Calculated properties

Crystal & Symmetry & Functional & Remark & Formation enthalpy [eV/atom] & lab value \\
\hline
ScTiRu$_{6}$B & P4$_{2}$/mmc & PBEsol & - & -0.3 & - \\
Mg$_{3}$RuPd$_{2}$Si$_{3}$ & P$\bar{6}$2m & HSE06 & doubtful: it includes the strain energy of another functional's geometry & -0.6 & - \\
WOF$_{4}$ & C2/c & rev-vdW-DF2 & doubtful: it includes the strain energy of another functional's geometry & -2.6 & WOF4 (monoclinic, C2/m): formation enthalpy = -1394.5 kJ/mol (298 K) \\
Au$_{3}$PSe$_{4}$ & Pmn2$_{1}$ & PBEsol & - & 0.1 & - \\